When the reaction Hf(NMe2)4 → Hf(NMe2)3* + NMe2* (Hf(NMe2)4 = tetrakis(dimethylamido)hafnium) at a full inhibitor layer of CF3C2H4SH (bound by CF3C2H4SH → C3H4SF3* + ½ H2; 6.1 per nm²), less one molecule per cell, on clean W(110) surface (simulation cell cross-section 1.48 nm²) is calculated with r²SCAN+rVV10 (remark: not checked against measurements; a surface atom is drawn up, over an unknown barrier; from a constrained structure, not a true saddle; the reference layer relaxed to a lower form), the transition-state energy (relative to the separated reactants) is 4.31 eV, the activation barrier (from the adsorbed state) is 4.94 eV and the shift of the transition-state energy by the inhibitor (inhibited less uninhibited surface, each at its best site) is 7.90 eV.
We ran rev-vdW-DF2//r²SCAN+rVV10 on the reaction TaCl5 → TaCl4* + Cl* at a full inhibitor layer of butanethiol (bound by BuSH → C4H9S* + ½ H2; 5.7 per nm²) on clean Ru(0001) surface (simulation cell cross-section 1.57 nm²) (remark: not checked against measurements; an unconfirmed saddle; the inhibitors move aside, over an unknown barrier) and found that its transition-state energy (relative to the separated reactants) is 1.26 eV, its activation barrier (from the adsorbed state) is 1.85 eV and its shift of the transition-state energy by the inhibitor (inhibited less uninhibited surface, each at its best site) is 4.61 eV.
When the reaction O-H* + SiHCl3 → O-SiHCl2* + HCl on a-Al₂O₃ with an OH site density of 7.2 sites/nm² (simulation cell cross-section 1.11 nm²) is calculated with ωB97M-V//r²SCAN+rVV10 (remark: r2SCAN+rVV10 missed its lab check on barriers; a lower path may exist; an adduct forms first, over the path's highest saddle; one patch of a glass that a learned potential made; other bonds change too; the slab has a lower form), the transition-state energy (relative to the separated reactants, after an earlier step) is -0.97 eV.
We ran r²SCAN+rVV10 on the reaction Ru(tmm)(CO)3 → Ru(tmm)(CO)2* + CO* (Ru(tmm)(CO)3 = tricarbonyl(trimethylenemethane)ruthenium) at a full inhibitor layer of CF3C2H4SH (bound by CF3C2H4SH → C3H4SF3* + ½ H2; 5.6 per nm²) on pristine (100) surface of TiN (simulation cell cross-section 1.78 nm²) (remark: not checked against measurements; from a constrained structure, not a true saddle) and found that its transition-state energy (relative to the separated reactants) is 8.09 eV, its activation barrier (from the adsorbed state) is 8.38 eV and its shift of the transition-state energy by the inhibitor (inhibited less uninhibited surface, each at its best site) is 8.86 eV.
When the reaction HfCl4 → HfCl3* + Cl* at a full inhibitor layer of pinacolborane (bound by HBpin → BC6H12O2* + ½ H2; 2.7 per nm²), less one molecule per cell, on clean Cu(111) surface (simulation cell cross-section 1.48 nm²) is calculated with r²SCAN+rVV10 (remark: not checked against measurements; an unconfirmed saddle; the inhibitors move aside, over an unknown barrier), the transition-state energy (relative to the separated reactants) is -1.37 eV, the activation barrier (from the adsorbed state) is 0.25 eV and the shift of the transition-state energy by the inhibitor (inhibited less uninhibited surface, each at its best site) is -0.26 eV.
We ran HSE06-D3(BJ)//r²SCAN+rVV10 on the reaction [C7H5O2]* + HfCl4 → Cl* + [C7H5O2]HfCl3* at a full inhibitor layer of benzoic acid (bound by PhCOOH + OH* → C7H5O2* + H2O; 5.0 per nm²) on amorphous HfO2 with 6.7 OH per nm² (1.19 nm² cell) (remark: not checked against measurements; from a constrained structure, not a true saddle; one patch of a glass that a learned potential made) and found that its transition-state energy (relative to the separated reactants) is 3.05 eV and its activation barrier (from the adsorbed state) is 3.59 eV.
We ran r²SCAN+rVV10 on the reaction [C9H21NO3Si]H* + Ru(EtCp)2 → [C9H21NO3Si]Ru(EtCp)* + EtCpH (Ru(EtCp)2 = bis(ethylcyclopentadienyl)ruthenium) at a full inhibitor layer of (3-aminopropyl)triethoxysilane (bound by APTES → SiC9H22NO3* + H*; 1.7 per nm²) on NH₂/NH-terminated amorphous Si₃N₄ (4.3 NH₂/nm², 4.3 NH/nm²) (simulation cell cross-section 1.16 nm²) (remark: not checked against measurements; a spectator ligand has slipped on or left its metal; an unconfirmed saddle; its edge-sharing tetrahedra may be unusually reactive; one patch of a glass that a learned potential made; the reference layer relaxed to a lower form; the slab has a lower form) and found that its transition-state energy (relative to the separated reactants) is 2.85 eV and its activation barrier (from the adsorbed state) is 3.77 eV.
We ran rev-vdW-DF2//r²SCAN+rVV10 on the reaction O-H* + Mo(MeCp)(CO)2(NO) → O-Mo(CO)2(NO)* + MeCpH (Mo(MeCp)(CO)2(NO) = dicarbonyl(methylcyclopentadienyl)(nitrosyl)molybdenum) at a full inhibitor layer of acetic acid (bound by AcOH + OH* → C2H3O2* + H2O; 3.4 per nm²), less one molecule per cell, on a-SiO₂ with an OH site density of 4.1 sites/nm² (simulation cell cross-section 1.45 nm²) (remark: not checked against measurements; a higher saddle may lie on the way; an unconfirmed saddle; one patch of a glass that a learned potential made; the slab has a lower form) and found that its transition-state energy (relative to the separated reactants) is 0.96 eV, its activation barrier (from the adsorbed state) is 1.59 eV and its shift of the transition-state energy by the inhibitor (inhibited less uninhibited surface, each at its best site) is 0.18 eV.
When the reaction Mo(CO)6 → Mo(CO)5* + CO* at a full inhibitor layer of (dimethylamino)dimethyl(octyl)silane (bound by SiMe2(nOct)(NMe2) → SiC12H28N* + ½ H2; 2.6 per nm²) on clean Mo(110) surface (simulation cell cross-section 1.54 nm²) is calculated with r²SCAN+rVV10 (remark: not checked against measurements; other bonds change too; the inhibitors move aside, over an unknown barrier; the top may be a constrained point on the way into the layer), the transition-state energy (relative to the separated reactants) is 2.58 eV and the shift of the transition-state energy by the inhibitor (inhibited less uninhibited surface, each at its best site) is 7.90 eV.
When the reaction [C6H5N]H* + HfCl4 → [C6H5N]HfCl3* + HCl at a full inhibitor layer of aniline (bound by aniline → C6H6N* + ½ H2; 3.4 per nm²) on uncovered WC(0001) terminated by W (simulation cell cross-section 0.88 nm²) is calculated with optB88-vdW//r²SCAN+rVV10 (remark: not checked against measurements; from a constrained structure, not a true saddle; the layer has a lower form; the products lie above the transition state), the transition-state energy (relative to the separated reactants) is 0.27 eV.
We ran rev-vdW-DF2//r²SCAN+rVV10 on the reaction O-[C3H9Si]* + HfCl4 → O-HfCl3* + [C3H9Si]Cl at a full inhibitor layer of (dimethylamino)trimethylsilane (bound by SiMe3(NMe2) + H* → SiC3H9* + C2H7N; 3.3 per nm²) on Si0.5Ge0.5(100), with OH on each dimer's Si and H on its Ge, on alternate sides of the row (1.22 nm² cell) (remark: not checked against measurements; a higher saddle may lie on the way; one random arrangement of the alloy) and found that its transition-state energy (relative to the separated reactants) is 2.41 eV and its activation barrier (from the adsorbed state) is 2.71 eV.
We ran optB88-vdW//r²SCAN+rVV10 on the reaction Ru(EtCp)2 → C14H17Ru* + H* (by C-H scission; Ru(EtCp)2 = bis(ethylcyclopentadienyl)ruthenium) at a full inhibitor layer of (dimethylamino)trimethylsilane (bound by SiMe3(NMe2) + H* → SiC3H9* + C2H7N; 2.7 per nm²), less one molecule per cell, on amorphous MoO3 with 4.1 OH per nm² (a model of molybdenum's native oxide) (1.46 nm² cell) (remark: not checked against measurements; a lower path may exist; a surface atom is drawn up, over an unknown barrier; from a constrained structure, not a true saddle; one patch of a glass that a learned potential made) and found that its transition-state energy (relative to the separated reactants) is -0.15 eV, its activation barrier (from the adsorbed state) is 1.37 eV and its shift of the transition-state energy by the inhibitor (inhibited less uninhibited surface, each at its best site) is -0.03 eV.
We ran rev-vdW-DF2//r²SCAN+rVV10 on the reaction O-[C3H9Si]* + Hf(NMe2)4 → O-Hf(NMe2)3* + [C3H9Si]NMe2 (Hf(NMe2)4 = tetrakis(dimethylamido)hafnium) at a full inhibitor layer of (dimethylamino)trimethylsilane (bound by SiMe3(NMe2) + H* → SiC3H9* + C2H7N; 3.4 per nm²) on Si(100)-2×1 fully covered by H–Si–Si–OH dimers with the same orientation along the row (simulation cell cross-section 1.18 nm²) (remark: not checked against measurements; from a constrained structure, not a true saddle) and found that its transition-state energy (relative to the separated reactants) is 3.92 eV and its activation barrier (from the adsorbed state) is 4.43 eV.
We ran HSE06-D3(BJ)//r²SCAN+rVV10 on the reaction Ru(PhEt)* + H2 → Ru(H2)* + PhEt (with the co-reactant's H-H bond parted) on AlN(0001), with NH2 on three in four of the top Al atoms and NH3 on the rest, carrying the product of Ru(PhEt)(Et-chd) → Ru(PhEt)* + Et-chd (simulation cell cross-section 1.00 nm²) (remark: not checked against measurements; a higher saddle may lie on the way; a lower path may exist; the polar slab has an unscreened field; the precursor's own reaction is doubtful) and found that its transition-state energy (relative to the separated reactants) is 0.79 eV.
We ran HSE06-D3(BJ)//r²SCAN+rVV10 on the reaction O-[C3H9Si]* + Ru(EtCp)2 → O-Ru(EtCp)* + [C3H9Si]EtCp (Ru(EtCp)2 = bis(ethylcyclopentadienyl)ruthenium) at a full inhibitor layer of (dimethylamino)trimethylsilane (bound by SiMe3(NMe2) + H* → SiC3H9* + C2H7N; 2.8 per nm²) on hydroxylated wurtzite ZnO(0001), with 5.6 bridging OH per nm² (1.44 nm² cell) (remark: not checked against measurements; from a constrained structure, not a true saddle; the polar slab has an unscreened field) and found that its transition-state energy (relative to the separated reactants) is 5.85 eV and its activation barrier (from the adsorbed state) is 6.40 eV.
We ran optB88-vdW//r²SCAN+rVV10 on the reaction [C4H9S]* + CoCp2 → C5H5* + [C4H9S]Co(C5H5) (CoCp2 = bis(cyclopentadienyl)cobalt) at a full inhibitor layer of butanethiol (bound by BuSH → C4H9S* + ½ H2; 6.1 per nm²) on clean Co(0001) surface (simulation cell cross-section 1.47 nm²) (remark: not checked against measurements; a structure isn't fully relaxed; an inhibitor lifts off the surface, over an unknown barrier; from a constrained structure, not a true saddle) and found that its transition-state energy (relative to the separated reactants) is 4.29 eV.
We ran rev-vdW-DF2//r²SCAN+rVV10 on the reaction [C4H9S]* + Hf(NMe2)4 → NMe2* + [C4H9S]Hf(NMe2)3 (Hf(NMe2)4 = tetrakis(dimethylamido)hafnium) at a full inhibitor layer of butanethiol (bound by BuSH + OH* → C4H9S* + H2O; 5.8 per nm²) on hexagonal La₂O₃(0001) surface with a hydroxyl density of 10.0 OH/nm² (simulation cell cross-section 1.20 nm²) (remark: not checked against measurements; from a constrained structure, not a true saddle; the slab has a lower form; the surface has many forms, and lower ones may exist) and found that its transition-state energy (relative to the separated reactants) is 9.44 eV and its activation barrier (from the adsorbed state) is 9.98 eV.